Crystal	Symmetry	Functional	Remark	Mixing energy relative to GaAl and InAl in the Pm structure [meV per atom]
InGa3Al4	Pm	DFT-LDA	doubtful: it includes the strain energy of another functional's geometry	22.05